First-principles data

CC(CF3)O on Ru(0001) | rev-vdW-DF2 (remark: this method missed its lab check) | formation energy relative to CH4(g), H2O(g), HF(g) and H2(g): 4.68 eV
the gas-phase dissociative electron attachment e⁻ + CF2Cl → CF2 + Cl⁻ | r2SCAN-D4//ωB97X-D3(BJ) (remark: not checked against measurements) | thermochemical onset at 0 K: -1.11 eV
bare Si(100) p(2x2) slab with tilted dimers, one impact of a neutral 5 eV F atom, incident along the normal, on a line that passes 1.79 Å from Si at the top and 0.84 Å from Si 1.4 Å below the top, slab at 0 K | r2SCAN+rVV10 on r2SCAN geometries (remark: not checked against measurements; one trajectory, not a mean) | lasting energy change (of the relaxed slab holding the F and whatever left it, at rest, over the untouched slab and the free projectile): -0.97 eV
dissociation of adsorbed CH2CNCH into CH2CNC* and H* on Al-terminated RuAl(100) | optB88-vdW//rev-vdW-DF2 (remark: not checked against measurements) | reaction energy for separately adsorbed reactants and products: 0.80 eV
gaseous AlH2(OtBu), name: (tert-butoxo)dihydridoaluminium | ωB97X-D3(BJ) | zero-point energy correction: 3.819 eV
HfZrO4 (Pc), titanium-on-hafnium substitution, an ordered alloy, in its lowest form at each charge | HSE (remark: the supercell may bias an open shell's anisotropy; not checked against measurements) | gradient of formation energy against tensile biaxial strain, (001) plane, charge -1, p-type limit (EF at VBM): 30 meV/% | rate of change of formation energy with axial tensile strain, stress applied along [100] only, charge -1, electron chemical potential at the valence band maximum: 32 meV/%
ligand substitution [Hf(OH)2(H2O)6]²⁺ + C2H4O2 ⇄ [Hf(C2H3O2)(OH)(H2O)4]²⁺ + 3 H2O in aqueous medium, ligand, in any protonation state: acetate | ωB97M-V/C-PCM//B3LYP-D4 with no outer waters (remark: not checked against measurements, and ωB97M-V/SMD's mean absolute error on binding constants is 8.1 log units) | decimal logarithm of the equilibrium constant K at 25 °C: 5.3
amorphous indium gallium zinc oxide with an atomic ratio of In:Ga:Zn = 2:1:2, Zn atom (bonded to 4 O at 1.93 to 2.05 Å), defect-free, quenched sample 1 | r²SCAN (remark: such values missed their lab check; a learned potential made the glass) | ⁶⁷Zn quadrupole coupling constant (C_Q): -21.1 MHz | quadrupolar asymmetry parameter ηQ: 0.43